Simulation summary

We ran DFT-PBEsol on In diffusion along the coincidence interface of Ir(111) with O-terminated α-quartz SiO2(0001) (matched at 13:4 surface cells, rotated by 13.9°, SiO2 strained by -0.4% and -0.4%) (remark: the same calculation in r2SCAN missed its lab check; an idealized interface) and found that its migration barrier of the pair of substitutional In and a vacancy on Ir sites (along [-101]) is 2.73 eV and its migration barrier of the pair of substitutional In and a vacancy on Ir sites (along [1-21]) is 2.73 eV.